DFT results

ordered Sn0.5Ge0.5Se (Pmc2_1, orthorhombic), two-dimensional structure, 2L; HSE06@PBE (remark: doubtful); E_vac − E_VBM: 5.03 eV
lanthanum yttrium oxide(11-20) surface (P3m1, trigonal), 3.8 Å thick film; PW91; E_vac − E_VBM: 4.21 eV
rock-salt lead(II) sulfide(001) surface (Fm-3m, cubic), 17.5 Å thick film; PBEsol; E_vac − E_VBM: 4.33 eV [observed: PbS (Fm-3m): ionisation energy = 5 eV (photoemission threshold)]
barium indium oxide Ba3In2O6 (I4/mmm, tetragonal), (101)-oriented surface, 8.2 Å thick film; PBE; E_vac − E_VBM: 4.21 eV
TiSiC2(11-20) surface (R3m, rhombohedral), 7.9 Å thick film; LDA; E_vac − E_VBM: 4.24 eV
LaCuOS (P4/nmm), (100) surface, 7.9 Å film; r²SCAN; E_vac − E_VBM: 3.96 eV
ordered Sn0.5Ge0.5O2(001) surface (P2_1/c, monoclinic), 7.4 Å thick film; PBEsol; E_vac − E_VBM: 7.41 eV
InGa4P3As2(11-20) surface (R3m, rhombohedral), 7.9 Å thick film; PBEsol; E_vac − E_VBM: 5.18 eV
PbSnSTe (R3m), (11-20) surface, 6.6 Å film; PBE0@PBE; E_vac − E_VBM: 5.03 eV
ordered Ga0.5Al0.5N(11-20) surface (P3m1, trigonal), 4.7 Å thick film; PBE0@PBE; E_vac − E_VBM: 6.69 eV
1T-hafnium diselenide, two-dimensional structure, 3L; PBE; E_vac − E_VBM: 5.60 eV
ZnPbNP(11-20) surface (P3m1, trigonal), 3.8 Å thick film; rVV10; E_vac − E_VBM: 5.48 eV